Calculated properties

[HSE06 with spin–orbit coupling] substitutional antimony impurity at the Si0.5Ge0.5/amorphous Ti0.62(Si,Ge)0.38 junction (sample 3, atomic plane 1, germanium site 3, adjacent to 3 titanium, 1 germanium and 2 silicon atoms): segregation energy E_seg from the bulk = -0.99 eV, change in electron Schottky barrier height = -0.099 eV
[HSE06 with spin–orbit coupling] B for Ge in plane 3 (site 2, with 4 Ge as neighbours) at a contact of amorphous Ti0.50Ge0.50 on Ge, sample 1: segregation energy E_seg from the bulk = -0.16 eV, change in electron Schottky barrier height = 0.420 eV
[LDA (Quantum ESPRESSO, on a learned potential's structure, mesh ang: 45)] Σ = 19 (116) CSL boundary in Mo with the second atomic arrangement: grain boundary formation energy = 2.161 J/m^2
[HSE06 with spin–orbit coupling] Si/amorphous Ti0.50Si0.50 interface (sample 7) with Sb in place of Si at site 3 of layer 1 (neighboring atoms: 4 Ti and 2 Si): segregation energy E_seg from the bulk = -1.11 eV, change in electron Schottky barrier height = 0.007 eV
[r2SCAN (our DFT code, unrelaxed, k points: 4)] As for Si in the film (site 9, with 6 Ti and 3 Si as neighbours) at a contact of amorphous Ti0.50Si0.50 on Si, sample 1: segregation energy E_seg from the bulk = -0.5 eV, change in electron Schottky barrier height = -0.001 eV
[the mean of r2SCAN and BEEF-vdW] O/Al(1 ML)/Mg/Al(111) system subjected to +7.5% strain: O adsorption energy at 1/4 ML coverage = -4.44 eV, adsorption energy of oxygen on increasing the coverage from 1/4 to 1/2 ML = -4.74 eV, energy change on swapping the surface and subsurface layers under oxygen = -0.046 eV atom⁻¹
[r²SCAN] As-doped a-Ti0.62(Si,Ge)0.38/Si0.5Ge0.5 contact stack (sample 1, dopant substituted for Ge at site 7 of the amorphous film, local environment of 8 Ti and 1 Si): excess volume introduced by the dopant = -0.729 Å3, E_res after dopant removal = 0.00060 eV, residual volume change after dopant removal (absolute value) = 0.051 Å3
[r²SCAN] C-doped a-Ti0.50(Si,Ge)0.50/Si0.5Ge0.5 contact stack (sample 10, dopant substituted for Ge at site 11 of the amorphous film, local environment of 6 Ti and 2 Si): excess volume introduced by the dopant = -13.8 Å3, E_res after dopant removal = -0.00081 eV, residual volume change after dopant removal (absolute value) = 0.31 Å3